Computed values

1. solid Ti(hmds)2(NMe2)Cl, molecular crystal, space group P21/c, 8 formula units per primitive cell, hypothetical packing copied from the Zr analogue: rev-vdW-DF2 Ti-Cl bond length (avg.) 2.287 Å, Ti-N bond length (avg.) 1.917 Å, shortest intermolecular H···H distance 2.14 Å, smallest intermolecular Cl–H separation 2.82 Å, shortest intermolecular C···C distance 3.36 Å